{"compound": "tellurium-I", "system": "under uniaxial strain of +1.6% in the [11-20] direction", "method": "PET-OMAD-S+D3(BJ) (machine-learned potential)", "remark": "doubtful", "energy relative to the unstrained cell [meV/atom]": -0.224, "uniaxial stress, positive in tension [GPa]": -0.104}
{"compound": "Mg2O3Zn", "space_group": "No. 139", "system": "shear strain of +3% between the [001] and [110] directions", "method": "LDA", "energy relative to the unstrained cell [meV/atom]": 3.363, "shear stress [GPa]": 3.846}
{"compound": "TlInSeTe", "space_group": "Ima2", "system": "-1% biaxial strain in the (010) plane", "method": "PBEsol", "energy relative to the unstrained cell [meV/atom]": 1.296, "mean in-plane stress, positive in tension [GPa]": -0.602}
{"compound": "AuPdSn2", "space_group": "No. 164", "system": "under uniaxial strain of -0.75% in the [0001] direction", "method": "PET-OMat-S (machine-learned potential)", "energy relative to the unstrained cell [meV/atom]": 0.273, "uniaxial stress, positive in tension [GPa]": -0.564}